DFT results

At the r2SCAN level, NaTbO$_{2}$ in I4$_{1}$/amd ((001) biaxial strain, ε = -0.5%) shows a volume of 13.7 Å³/atom.
At the r2SCAN level, rhombohedral RbLi2As in R3m, rhombohedral shows an energy of formation of -0.70 eV/atom.
At the HSE06 level, Li$_{3}$AsSe$_{4}$ in P-43m shows a computed smallest direct gap of 1.194 eV.
According to r2SCAN, LaBiAl2O6 in Imm2 (+3% uniaxial strain along [100]) (remark: without LO-TO splitting) has a top optical phonon of 753 cm-1.
According to PBEsol, MgCl$_{2}$ (magnesium chloride) in I-42d has a mean distance to the nearest neighbour of 2.347 Å and a mean distance from Mg to its 4 nearest neighbours of 2.347 Å.
At the PBEsol level, chalcopyrite Ga$_{0.5}$Al$_{0.5}$N ((001) biaxial strain, ε = -2.25%) shows a volume of 10.7 Å³/atom.
According to r2SCAN+SOC, TaW2VP4 in P-6m2 has an energy of formation of -0.68 eV/atom.
According to HSE06+D3(BJ), InSb$_{3}$STe$_{5}$ in Pm has a computed band gap of 0.40 eV.
According to HSE06, InAl2GaAsSb3 in Pm has a computed band gap of 0.75 eV.
According to r2SCAN, Ti4C2SbP in P-6m2 has a volume of 13.7 Å³/atom.
At the HSE06 level, Cr8Al3B in P422 shows an energy of formation of 0.95 eV/atom.
At the HSE06 level, B2 ZnMn shows a density of states within about 0.2 eV of the Fermi level of 0.289 states/eV per atom, a spin polarisation near the Fermi level of -27.47 % and a largest spin moment on one atom of 4.287 μB. In the lab, Mn0.50Zn0.50 (alloy, β1, CsCl type, Pm-3m) shows an ordered moment of 3.4 μB (for Mn, canted, total Mn moment, neutron diffraction).
At the r2SCAN level, Ca$_{8}$AgAu$_{3}$ in P422 shows an energy of formation of -0.51 eV/atom.
According to PET-OMat-S (machine-learned potential), Rb2H2Te in C2/c has a bulk modulus of 11 GPa.
According to PBEsol, LaInCN$_{2}$O$_{2}$ in P3m1 has a static permittivity of 17.5.
At the r2SCAN level, Mo$_{3}$HfCN$_{3}$ in P4mm shows a density of 10.19 g/cm³, a mean distance to the nearest neighbour of 2.156 Å, a lattice constant a of 3.054 Å, a lattice constant c of 9.092 Å and a mean distance from the Mo site to its 6 nearest neighbours of 2.211 Å.
According to r2SCAN, KNa2POS3 in Cm (+3% biaxial strain in the (001) plane) has a volume of 21.9 Å³/atom.
According to evGW0@r2SCAN, orthorhombic beryllium silicon nitride in Pna2$_{1}$ ((001) biaxial strain, ε = +1.6%) has a computed band gap of 7.07 eV.
According to r2SCAN, Cu$_{2}$NiZrO$_{4}$ in P2/m has an energy of formation of -1.80 eV/atom.
According to HSE06+D3(BJ), Sb$_{2}$AsS$_{2}$ in C2/m (under an applied pressure of 3 GPa) (remark: doubtful: the gap is so narrow that the bands may be crossed or inverted) has a computed smallest direct gap of 0.348 eV.
At the PET-OMat-S (machine-learned potential) level, HfTiSi in Ima2 shows an elastic Debye temperature of 429.8 K.
At the LDA level, Ag$_{2}$CuAl in P4mm shows a density of states within about 0.2 eV of the Fermi level of 0.253 states/eV per atom and a mean Fermi velocity of 11.04 10⁵ m/s.
According to DSH, NaIO$_{3}$ (sodium iodate) in Pmn2$_{1}$ has a computed smallest direct gap of 4.310 eV and a median energy of the optical transitions of 8.515 eV.
According to r2SCAN, Pt$_{2}$B in P6$_{3}$/mmc ((0001) biaxial strain, ε = +1.5%) has a density of states within about 0.2 eV of the Fermi level of 0.527 states/eV per atom, an energy relative to the unstrained cell of 5.588 meV/atom and a mean in-plane stress, positive in tension of 4.651 GPa.